alpha-Al$_2$O$_3$, complex formed by La on the Al site and Ga on the Al site, charge -1, spin 1/2, about C1 symmetry, nucleus: O with 3 Al at 1.79 to 1.91 Å and 1 Ga at 2.00 Å, 2.0 Å from the atom with the most spin / r2SCAN on HSE06 geometries (remark: this charge is never the stable one) / quadrupole coupling eQVzz/h of ¹⁷O: 1.66 MHz / net spin on the atom (in its Voronoi cell): 0.099 electrons
monoclinic HfO2 [P21/c], F on O's site next to Mg on Hf's site, charge 0, spin 1/2, on the O site with 3 Hf at a mean 2.08 Å, about C1 symmetry, nucleus: O with 2 Hf at 2.00 to 2.01 Å and 1 Mg at 2.13 Å, 2.72 Å from the atom with the most spin / r2SCAN on HSE06 geometries (remark: this charge is never the stable one) / quadrupole coupling eQVzz/h of ¹⁷O: 1.36 MHz / net spin on the atom (in its Voronoi cell): 0.061 electrons